DFT results

formula & space group & case & method & isotropic ¹¹B hyperfine coupling a [MHz] & axial ¹¹B hyperfine coupling b (A∥ = a + 2b) [MHz] & quadrupole coupling eQVzz/h of ¹¹B [MHz] & net spin on the atom (in its Voronoi cell) [electrons] \\
\hline
BN & F-43m & Be on B's site next to Be on B's site, charge -1, spin 1/2, about C2v symmetry, nucleus: B with 4 N at 1.55 to 1.58 Å, 3.96 Å from the atom with the most spin, mean of 2 alike & DD-PBE0 on HSE06 geometries & -1.31 & 1.57 & -0.27 & 0.006 \\